Simulation summary

CsCl-type CsAu in Pm-3m (at 2 GPa) was studied in LDA, where its calculated E<sub>g</sub>^dir equals 1.307 eV.

SrGeCl<sub>4</sub> in P4/nmm (at the lattice parameters of BaGeCl<sub>4</sub>) was studied in optB88-vdW, where its calculated E<sub>g</sub>^dir equals 3.222 eV.

A 2D form of ordered In<sub>0.75</sub>Ga<sub>0.25</sub>Se<sub>0.75</sub>S<sub>0.25</sub> was studied in LDA, where its calculated E<sub>g</sub>^dir equals 1.690 eV.

Within rev-vdW-DF2, GaBAsP in R3m is found to have a calculated E<sub>g</sub>^dir of 1.112 eV.

Within HSE06@PBE, HfGeO<sub>4</sub> (hafnium germanate) in Cmmm (-3% equibiaxial strain in (001)) is found to have a calculated E<sub>g</sub>^dir of 3.685 eV.

Within PBE0, ordered SrZr<sub>0.5</sub>Ti<sub>0.5</sub>O<sub>3</sub> in I4/m (+3% equibiaxial strain in (110)) is found to have a calculated E<sub>g</sub>^dir of 4.811 eV.

ordered W<sub>0.5</sub>Mo<sub>0.5</sub>O<sub>3</sub> in Amm2 (at 3 GPa) was studied in GLLB-SC, where its calculated E<sub>g</sub>^dir equals 2.898 eV.

VTaO<sub>5</sub> in Pmn2<sub>1</sub> (+1.5% equibiaxial strain in (100)) was studied in AM05, where its calculated E<sub>g</sub>^dir equals 1.848 eV.

A 2D form of CdSnSe<sub>2</sub> (ε = +3% along the shortest lattice translation, zero transverse strain) was studied in r²SCAN+D3(BJ), where its calculated E<sub>g</sub>^dir equals 1.858 eV.

AlAuF<sub>4</sub> in Cmmm was studied in PBE, where its calculated E<sub>g</sub>^dir equals 0.839 eV.

Rb2AgBiCl6 in P4/mmm was studied in HSE06+D3(BJ), where its calculated E<sub>g</sub>^dir equals 0.554 eV.

Sc<sub>3</sub>Si<sub>6</sub>N<sub>11</sub> in P4bm was studied in PBEsol, where its calculated E<sub>g</sub>^dir equals 2.537 eV.

Within PBE0@PBE, ordered Sn<sub>0.5</sub>Si<sub>0.5</sub>O<sub>2</sub> in Cmmm (+0.8% uniaxial deformation along [100]) is found to have a calculated E<sub>g</sub>^dir of 4.683 eV.

alpha-gallia in R-3c (+1.5% uniaxial deformation along [1-100]) was studied in HSE06@PBE, where its calculated E<sub>g</sub>^dir equals 4.486 eV. In the lab, unstrained Ga2O3 (α (corundum), R-3c) shows a smallest direct gap of 5.3 eV.

Within PBE, cubic potassium niobium oxide (uniaxial ε_[111] = +2.4%, ε<sub>⊥</sub> = 0) is found to have a calculated E<sub>g</sub>^dir of 2.072 eV.

ordered GaP<sub>0.75</sub>Sb<sub>0.25</sub> in Amm2 (at the lattice parameters of Ga<sub>4</sub>P<sub>3</sub>As) was studied in PBE, where its calculated E<sub>g</sub>^dir equals 0.396 eV.